* the gas-phase dissociative ionization e⁻ + MoO2Cl2(OMe2) → MoO2Cl(OMe2)⁺ + Cl + 2 e⁻: r2SCAN-D4//ωB97X-D3(BJ) (remark: not checked against measurements) 0 K thermochemical threshold energy 10.73 eV
* wz-GaN:Zn,Ta with 4.17% Zn and 2.08% Ta as percentages of all cation sites, cell and ions relaxed to zero stress, single Ga45Zn2TaN48 SQS cell: GGA-PBEsol (remark: the same calculation in r2SCAN+rVV10 missed its lab check) basal-plane high-frequency permittivity ε∞,11, 3 ∥ c 6.00, ε∞ parallel to c 6.22
* gas-phase reaction Rh(acnac)3 + NH3 → Rh(NH2)(acnac)2 + Hacnac, acnac: 4-methylamino-3-penten-2-onato: ωB97M(2)//PBE0-D3(BJ) (remark: not checked against measurements; the saddle lies below the separated products; the barrier from the reactants' complex may be much higher) HTS − ΣH(separated reactants) at 298 K, one step 63.7 kJ mol⁻¹
* gaseous SiHCl2, name: dichlorosilyl radical: ωB97X-D3(BJ) Si–H separation 1.485 Å, distance between the central Si atom and a coordinating Cl atom 2.045 Å, ∠Cl–Si–Cl 110 degrees, Cl–Si–H angle 108 degrees